DFT results

Q: What does r²SCAN+U give for Bi$_{2}$MnRuO$_{8}$ in Cmmm, no. 65?
A: The Bi 6s orbital occupancy per atom is 1.3, the E$_{F}$-referenced center of mass of the occupied Bi 6s partial DOS is -9.68 eV, the Bi 6p orbital occupancy per atom is 1.1, the E$_{F}$-referenced center of mass of the occupied Bi 6p partial DOS is -5.63 eV, the Mn 3d orbital occupancy per atom is 4.9 and the E$_{F}$-referenced center of mass of the occupied Mn 3d partial DOS is -3.97 eV.

Q: What does r²SCAN give for SrRuGa$_{6}$ in P4/mmm, no. 123?
A: The Ru 4d orbital occupancy per atom is 7.6, the E$_{F}$-referenced center of mass of the occupied Ru 4d partial DOS is -1.94 eV, the Ga 4s orbital occupancy per atom is 1.1, the E$_{F}$-referenced center of mass of the occupied Ga 4s partial DOS is -6.47 eV, the Ga 4p orbital occupancy per atom is 2.1 and the E$_{F}$-referenced center of mass of the occupied Ga 4p partial DOS is -3.31 eV.

Q: What does r²SCAN give for Mn$_{2}$Rh in Cmcm, no. 63?
A: The intraband plasma frequency is 3.61 eV, the root mean square (RMS) electron velocity on the Fermi surface is 3.90 ×10⁵ m/s, the resistivity–mean free path product (ρλ) is 15.7 ×10⁻¹⁶ Ω m², the smallest intraband plasma frequency is 2.15 eV, the maximum Drude plasma frequency is 4.58 eV and the electrical resistivity times electron mean free path (ρ·λ) for transport along the best axis is 9.11 ×10⁻¹⁶ Ω m².

Task: estimate the r²SCAN result for La$_{2}$Mg$_{4}$RuIr in Amm2, no. 38.
Answer: intraband plasma frequency 2.84 eV, root mean square (RMS) electron velocity on the Fermi surface 3.10 ×10⁵ m/s, resistivity–mean free path product (ρλ) 20.9 ×10⁻¹⁶ Ω m², smallest intraband plasma frequency 2.22 eV, maximum Drude plasma frequency 3.47 eV and electrical resistivity times electron mean free path (ρ·λ) for transport along the best axis 13.8 ×10⁻¹⁶ Ω m²